Computed values

When Co4Ca3Si4 (I-43m) is calculated with DFT-r2SCAN, the electric field gradient (EFG) Vzz at calcium nuclei is -6.87 ×10²¹ V/m², the quadrupole asymmetry parameter for calcium is 0.00, the absolute value of the nuclear quadrupole coupling constant of calcium is 6.78 MHz, the maximum calcium nuclear quadrupole resonance (NQR) frequency is 1.45 MHz, the electric field gradient (EFG) Vzz at cobalt nuclei is -1.05 ×10²¹ V/m² and the quadrupole asymmetry parameter for cobalt is 0.00.